First-principles data

We ran r2SCAN-D4//ωB97X-D3(BJ) on gaseous WO(OMe)⁺ (triplet, cation of: methoxooxotungsten) (remark: the singlet is spin-contaminated, so the true gap may differ much; a ground state's spin is unsure) and found that its E_el(S = 0) − E_el(S = 1) is 0.10 eV.